DFT results

ZrIrAs (zirconium iridium arsenide) (space group Pnma, orthorhombic), (2 1 0)-oriented surface | DFT-r2SCAN | WF 4.11 eV
Zr2Ta3Ge4 (zirconium tantalum germanide) (space group P21/c, monoclinic), (1 0 0)-oriented surface | DFT-r2SCAN | WF 4.59 eV
HfTi5C4 (space group C2/m), (101) surface | DFT-PBEsol | WF 4.44 eV
intermetallic Mg6Ni(1 1 0) surface (space group Cmcm, orthorhombic), spin-paired calculation | DFT-r2SCAN | WF 3.62 eV
Mn2Ga2Ge (manganese gallium germanide) (space group C2/m, monoclinic), (2 0 1)-oriented surface | DFT-r2SCAN | WF 4.34 eV
intermetallic BaPt3Cu2(20-21) surface (space group P6/mmm, hexagonal) | DFT-r2SCAN | WF 3.81 eV
intermetallic CsAu3Ga2(0 1 1) surface (space group Pnma, orthorhombic) | DFT-r2SCAN | WF 3.02 eV
ZrPdSb (space group Pnma), (013) surface | DFT-r2SCAN | WF 3.99 eV
intermetallic YPd5Ga2(0 0 1) surface (space group I4/mmm, tetragonal) | DFT-r2SCAN | WF 4.37 eV
MnZnGe (manganese zinc germanide) (space group P4/nmm, tetragonal), (0 0 1)-oriented surface | DFT-r2SCAN | WF 4.60 eV
VFeAs2 (vanadium iron arsenide) (space group Pbcn, orthorhombic), (0 0 1)-oriented surface | DFT-r2SCAN | WF 4.93 eV
CaCu3Al2 (space group P6/mmm), (21-30) surface | DFT-r2SCAN | WF 3.43 eV
intermetallic Pt2ZnIn2(01-11) surface (space group P-3m1, trigonal) | DFT-r2SCAN | WF 4.39 eV
palladium monotelluride(1 0 0) surface (space group P42/m, tetragonal) | DFT-r2SCAN | WF 4.98 eV
Hf3P (hafnium phosphide) (space group P42/n, tetragonal), (1 2 1)-oriented surface | DFT-r2SCAN | WF 3.66 eV
Zr4PdSi (zirconium palladium silicide) (space group P4/mcc, tetragonal), (1 1 0)-oriented surface | DFT-r2SCAN | WF 3.35 eV
intermetallic ZrTaRu2(1 0 3) surface (space group P4/mmm, tetragonal) | DFT-r2SCAN | WF 4.07 eV
Ca3Ni2Al9 (space group Immm), (001) surface, no spin | r2SCAN+rVV10 | WF 3.32 eV
ScCu6Si2 (space group P4/mmm), (112) surface | DFT-r2SCAN | WF 4.67 eV
intermetallic NbAuAl2(1 0 2) surface (space group P4/mmm, tetragonal) | DFT-r2SCAN | WF 4.68 eV
intermetallic Pd3Cu(1 1 2) surface (space group I4/mmm, tetragonal) | DFT-r2SCAN | WF 5.11 eV
TaNi2Al5 (space group I4/mmm), (116) surface, no spin | DFT-r2SCAN | WF 4.40 eV
β-DyAl3(0001) surface | DFT-PBEsol | WF 4.09 eV
Sc2CuSi3 (scandium copper silicide) (space group Fmmm, orthorhombic), (1 1 0)-oriented surface | DFT-r2SCAN | WF 4.22 eV
intermetallic LaPd2Cu(0 0 1) surface (space group Pnma, orthorhombic) | DFT-r2SCAN | WF 3.36 eV
intermetallic Y2Ni2Cu(1 1 2) surface (space group Immm, orthorhombic), spin-paired calculation | DFT-PBEsol | WF 3.41 eV
ScRhAl5 (space group P4/mmm), (112) surface | DFT-r2SCAN | WF 4.49 eV
intermetallic HoIn(2 2 1) surface (space group Pm-3m, cubic) | DFT-PBEsol | WF 3.65 eV
Zr5Al4 (space group P63/mcm), (11-22) surface | DFT-r2SCAN | WF 4.02 eV
Pr2InGe2 (space group P4/mbm), (201) surface | DFT-r2SCAN | WF 3.57 eV
Pd7Ag2 (space group P-31m), (2-1-11) surface | RPBE | WF 4.88 eV
intermetallic TaOs3(1 1 0) surface (space group Pm-3m, cubic) | DFT-r2SCAN | WF 4.46 eV